CoAg intermetallic (space group P-3m1, No. 164), (10-10) face, 7.0 Å thin film by r2SCAN -> density of states N(E) averaged over approximately E_F ± 0.2 eV 0.609 states/eV per atom, electron spin polarization in an energy window around E_F -56.25 %, maximum local spin moment 2.126 μ_B